Simulation summary

Calculations on Ti12CuNi3 (space group I4/mmm) with SG4 (remark: doubtful: it includes the strain energy of another functional's geometry) yield an alloy formation enthalpy from the P4/mmm parent compounds Ti3Cu and Ti3Ni of 7.661 meV atom⁻¹.